Calculated properties

KTaO3 (space group Pm-3m), (100) surface, cubic perovskite structure, 16.0 Å slab, relaxed in the 1×1 cell, cut between atomic planes 2.00 Å apart, with K and O outermost on one side and Ta and O on the other, on the side cut with Ta and O outermost, for the outermost O atom | r2SCAN meta-GGA (remark: may depend on the slab's thickness) | outward displacement from the ideal bulk position: 0.21 Å | magnitude of the lateral shift from the unrelaxed bulk position: 0.00 Å | QTAIM atomic charge: -1.25 e | shortest oxygen-tantalum distance: 2.012 Å
tetragonal TaP (tantalum phosphide) (space group I41md, tetragonal), (100) face, NbAs-type structure, 16.6 Å slab, relaxed in the 1×1 cell, a cut that shares one atomic plane's atoms between the two sides, with Ta and P outermost on both sides, on one of the slab's two faces, for the Ta atom 0.68 Å below the outermost atom | r2SCAN meta-GGA (remark: r2SCAN probably overstates the clean faces' magnetism; the clean faces are a reconstruction, which may need heat to form) | outward displacement from the ideal bulk position: -0.76 Å | magnitude of the lateral shift from the unrelaxed bulk position: 2.04 Å | QTAIM atomic charge: 0.84 e | shortest tantalum-phosphorus distance: 2.4 Å
TiN (space group Fm-3m), kink in the step along [010] on the (100) surface, unreconstructed, from the vicinal (13 -1 3) surface with kinks 6.3 Å apart and terraces 9.1 Å wide, the sort of kink that has 0.5 more N atoms than the crystal and its terraces would have, mean over the N atoms with 5 neighbours within 2.53 Å | DFT (PBEsol) | displacement u_⊥ from the bulk lattice site (normal to the vicinal plane, positive outwards): 0.02 Å | average change from bulk in the lengths of bonds to neighboring atoms: -0.4 %
LiF (space group Fm-3m), (210) surface, 16.1 Å slab, relaxed in the 1×1 cell, cut between atomic planes 0.89 Å apart, with Li and F outermost on both sides, for the F atom 0.95 Å below the outermost atom | r2SCAN meta-GGA | outward displacement from the ideal bulk position: -0.05 Å | magnitude of the lateral shift from the unrelaxed bulk position: 0.01 Å | QTAIM atomic charge: -0.91 e | shortest fluorine-lithium distance: 1.834 Å
cubic CoSi2 (cobalt silicide) (space group Fm-3m, cubic), (210) face, fluorite-type structure, 15.4 Å slab, relaxed in the 1×1 cell, cut between atomic planes 0.59 Å apart, with Co outermost on one side and Si on the other, on the side cut with Co outermost, for the Co atom 1.89 Å below the outermost atom | r2SCAN meta-GGA (remark: r2SCAN probably overstates the clean faces' magnetism) | outward displacement from the ideal bulk position: 0.00 Å | magnitude of the lateral shift from the unrelaxed bulk position: 0.05 Å | QTAIM atomic charge: -1.00 e | shortest cobalt-silicon distance: 2.299 Å
cubic Rh (space group Fm-3m, cubic), [1-10] step on the (110) surface, unreconstructed, one layer high, from the vicinal (5 5 -1) surface with terraces 9.4 Å wide, mean over the Rh atoms with 7 neighbours within 3.20 Å | DFT (PBEsol) | displacement u_⊥ from the bulk lattice site (normal to the vicinal plane, positive outwards): -0.12 Å | average change from bulk in the lengths of bonds to neighboring atoms: -2.0 % | occupied d-band center relative to the Fermi level: -2.37 eV
hexagonal Ti5Si3 (titanium silicide) (space group P63/mcm, hexagonal), (0001) face, Mn5Si3-type structure, 15.3 Å slab, relaxed in the 1×1 cell, cut between atomic planes 1.28 Å apart, with Ti outermost on one side and Ti and Si on the other, on the side cut with Ti outermost, for the outermost Ti atom | r2SCAN meta-GGA (remark: r2SCAN probably overstates the clean faces' magnetism) | outward displacement from the ideal bulk position: 0.01 Å | magnitude of the lateral shift from the unrelaxed bulk position: 0.00 Å | QTAIM atomic charge: 0.88 e | closest Ti–Ti separation: 2.513 Å | atomic magnetic moment: 1.12 μB
cubic NiSi2 (nickel silicide) (space group Fm-3m, cubic), (100) face, fluorite-type structure, 16.2 Å slab, relaxed in the 1×1 cell, cut between atomic planes 1.35 Å apart, with Si outermost on one side and Ni on the other, on the side cut with Ni outermost, for the Si atom 1.12 Å below the outermost atom | r2SCAN meta-GGA | outward displacement from the ideal bulk position: 0.02 Å | magnitude of the lateral shift from the unrelaxed bulk position: 0.00 Å | QTAIM atomic charge: 0.63 e | shortest silicon-nickel distance: 2.207 Å
cubic Pt (space group Fm-3m, cubic), [011] step on the (100) surface, unreconstructed, one layer high, from the vicinal (11 -1 1) surface with terraces 15.2 Å wide, for the Pt atom with 7 neighbours within 3.32 Å | DFT (PBEsol) | displacement u_⊥ from the bulk lattice site (normal to the vicinal plane, positive outwards): -0.21 Å | average change from bulk in the lengths of bonds to neighboring atoms: -2.4 % | occupied d-band center relative to the Fermi level: -2.65 eV
orthorhombic ZrSi2 (zirconium silicide) (space group Cmcm, orthorhombic), (100) face, C49 structure, axes c < a < b, 16.6 Å slab, relaxed in the 1×1 cell, a cut that shares one atomic plane's atoms between the two sides, with 1 Zr and 1 Si per cell outermost on one side and 1 Zr and 3 Si per cell on the other, on the side cut with 1 Zr and 3 Si per cell outermost, for the Si atom 0.03 Å below the outermost atom | r2SCAN meta-GGA (remark: r2SCAN probably overstates the clean faces' magnetism) | outward displacement from the ideal bulk position: 0.25 Å | magnitude of the lateral shift from the unrelaxed bulk position: 0.46 Å | QTAIM atomic charge: -0.32 e | closest Si–Si separation: 2.306 Å | atomic magnetic moment: 0.00 μB
cubic VC (vanadium carbide) (space group Fm-3m, cubic), (110) face, 16.1 Å slab, relaxed in the 1×1 cell, cut between atomic planes 1.47 Å apart, with V and C outermost on both sides, for the C atom 1.48 Å below the outermost atom | r2SCAN meta-GGA (remark: r2SCAN probably overstates the clean faces' magnetism; the slab has begun to turn into another phase) | outward displacement from the ideal bulk position: 0.03 Å | magnitude of the lateral shift from the unrelaxed bulk position: 0.00 Å | QTAIM atomic charge: -1.65 e | shortest carbon-vanadium distance: 1.926 Å
CoSi (space group P213), (100) surface, B20 structure, 17.5 Å slab, relaxed in the 1×1 cell, cut between atomic planes 1.28 Å apart, with Co and Si outermost on both sides, for the Co atom 0.03 Å below the outermost atom | r2SCAN meta-GGA (remark: r2SCAN probably overstates the clean faces' magnetism) | outward displacement from the ideal bulk position: -0.08 Å | magnitude of the lateral shift from the unrelaxed bulk position: 0.08 Å | QTAIM atomic charge: -0.41 e | shortest cobalt-silicon distance: 2.264 Å | atomic magnetic moment: 0.84 μB
tetragonal BaTiO3 (barium titanium oxide) (space group P4mm, tetragonal), (001) face, tetragonal perovskite structure, 16.5 Å slab, relaxed in the 1×1 cell, cut between atomic planes 1.97 Å apart, with O outermost on one side and Ba on the other, on the side cut with Ba outermost, for the outermost O atom | r2SCAN meta-GGA (remark: in r2SCAN the structure is unstable, or nearly so, even before it's strained; may depend on the slab's thickness) | outward displacement from the ideal bulk position: -0.02 Å | magnitude of the lateral shift from the unrelaxed bulk position: 0.00 Å | QTAIM atomic charge: -1.34 e | shortest oxygen-titanium distance: 1.866 Å
hexagonal AlN (aluminum nitride) (space group P63mc, hexagonal), (10-14) face, wurtzite structure, 18.1 Å slab, relaxed in the 1×1 cell, cut between atomic planes 0.38 Å apart, with Al outermost on both sides, on one of the slab's two faces, for the N atom 0.75 Å below the outermost atom | r2SCAN meta-GGA (remark: the clean faces are a reconstruction, which may need heat to form; may depend on the slab's thickness) | outward displacement from the ideal bulk position: -0.03 Å | magnitude of the lateral shift from the unrelaxed bulk position: 0.03 Å | QTAIM atomic charge: -2.35 e | shortest nitrogen-aluminum distance: 1.782 Å | atomic magnetic moment: 0.00 μB
trigonal intermetallic Pd2Al3(10-10) surface (space group P-3m1, trigonal), D513 structure, 18.2 Å slab, relaxed in the 1×1 cell, cut between atomic planes 1.22 Å apart, with Al outermost on one side and Pd and Al on the other, on the side cut with Pd and Al outermost, for the Al atom 0.98 Å below the outermost atom | r2SCAN meta-GGA | outward displacement from the ideal bulk position: 0.07 Å | magnitude of the lateral shift from the unrelaxed bulk position: 0.06 Å | QTAIM atomic charge: 1.76 e | shortest aluminum-palladium distance: 2.512 Å
trigonal intermetallic Ni2Al3(11-20) surface (space group P-3m1, trigonal), D513 structure, 16.0 Å slab, relaxed in the 1×1 cell, cut between atomic planes 2.00 Å apart, with Ni and Al outermost on both sides, for the Ni atom 0.11 Å below the outermost atom | r2SCAN meta-GGA | outward displacement from the ideal bulk position: -0.07 Å | magnitude of the lateral shift from the unrelaxed bulk position: 0.03 Å | QTAIM atomic charge: -2.31 e | shortest nickel-aluminum distance: 2.357 Å
ZrN (space group Fm-3m), (110) surface, 16.2 Å slab, relaxed in the 1×1 cell, cut between atomic planes 1.62 Å apart, with Zr and N outermost on both sides, for the N atom 0.08 Å below the outermost atom | r2SCAN meta-GGA (remark: r2SCAN probably overstates the clean faces' magnetism) | outward displacement from the ideal bulk position: -0.13 Å | magnitude of the lateral shift from the unrelaxed bulk position: 0.00 Å | QTAIM atomic charge: -1.76 e | shortest nitrogen-zirconium distance: 2.14 Å | atomic magnetic moment: 0.01 μB
hexagonal Ru (space group P63/mmc, hexagonal), alternating A- and B-type close-packed steps on the (0001) surface, unreconstructed, one layer high, from the vicinal (0 1 -1 12) surface with terraces 14.0 Å wide, with two sorts of step in turn, for the Ru atom with 10 neighbours within 3.15 Å | DFT (PBEsol) | displacement u_⊥ from the bulk lattice site (normal to the vicinal plane, positive outwards): 0.00 Å | average change from bulk in the lengths of bonds to neighboring atoms: -0.2 % | occupied d-band center relative to the Fermi level: -2.85 eV
MoSi2 (molybdenum silicide), [1-10] step on the (110) surface, C11b structure, unreconstructed, one layer high, from the vicinal (3 3 -2) surface with terraces 11.7 Å wide, third lowest-energy edge termination in PBEsol at midway chemical potentials, whose least coordinated atom is Mo with 5 neighbours, with 1 fewer Si atom per period than the crystal and its terraces would have, mean over the Mo atoms with 8 neighbours within 3.13 Å | DFT (PBEsol) | displacement u_⊥ from the bulk lattice site (normal to the vicinal plane, positive outwards): -0.10 Å | average change from bulk in the lengths of bonds to neighboring atoms: -0.9 % | occupied d-band center relative to the Fermi level: -2.34 eV
tetragonal intermetallic VAl3(101) surface (space group I4/mmm, tetragonal), D022 structure, 17.0 Å slab, relaxed in the 1×1 cell, cut between atomic planes 0.85 Å apart, with Al outermost on both sides, on one of the slab's two faces, for the Al atom 1.74 Å below the outermost atom | r2SCAN meta-GGA (remark: r2SCAN probably overstates the clean faces' magnetism) | outward displacement from the ideal bulk position: 0.09 Å | magnitude of the lateral shift from the unrelaxed bulk position: 0.03 Å | QTAIM atomic charge: -0.14 e | closest Al–Al separation: 2.69 Å | atomic magnetic moment: 0.05 μB
cubic intermetallic NiGa(100) surface (space group Pm-3m, cubic), 17.3 Å slab, relaxed in the 1×1 cell, cut between atomic planes 1.44 Å apart, with Ga outermost on one side and Ni on the other, on the side cut with Ni outermost, for the outermost Ni atom | r2SCAN meta-GGA (remark: r2SCAN probably overstates the clean faces' magnetism) | outward displacement from the ideal bulk position: -0.15 Å | magnitude of the lateral shift from the unrelaxed bulk position: 0.00 Å | QTAIM atomic charge: -0.20 e | shortest nickel-gallium distance: 2.379 Å
hexagonal CrSi2 (chromium silicide) (space group P6222, hexagonal), (0001) face, C40 structure, 18.9 Å slab, relaxed in the 1×1 cell, cut between atomic planes 2.10 Å apart, with Cr and Si outermost on both sides, for the Cr atom 0.15 Å below the outermost atom | r2SCAN meta-GGA | outward displacement from the ideal bulk position: -0.07 Å | magnitude of the lateral shift from the unrelaxed bulk position: 0.00 Å | QTAIM atomic charge: 0.46 e | shortest chromium-silicon distance: 2.401 Å | atomic magnetic moment: 1.83 μB